HISS gives H_i in a-In-Sc-O (In:Sc = 5:1) (remark: a learned potential made the glass; not checked against measurements; some of its traps are shallow in r2SCAN, and may ionise in a larger cell) a standard deviation across sites of the energy of a hydroxyl next to two trapped electrons relative to the hydride in charge state -1 of 0.55 eV. r2SCAN gives H_i in a-Sn-Zn-O (Sn:Zn = 1:2) (remark: a learned potential made the glass; not checked against measurements; some of its traps are shallow in r2SCAN, and may ionise in a larger cell) a standard deviation across sites of the energy of a hydroxyl next to two trapped electrons relative to the hydride in charge state -1 of 0.30 eV. HSE06 gives interstitial H in a non-crystalline Ga-Sn-Zn mixed oxide (Ga:Sn:Zn = 1:2:4 by moles of metal) (remark: a learned potential made the glass; not checked against measurements) a standard deviation across sites of the energy of a hydroxyl next to two trapped electrons relative to the hydride in charge state -1 of 0.43 eV.